DFT results

## ordered Hf0.5Ti0.5WO4 (Cm)
GGA-PBEsol results
formation energy referenced to the C2/m phases of HfWO4 and TiWO4: 11.48 meV/atom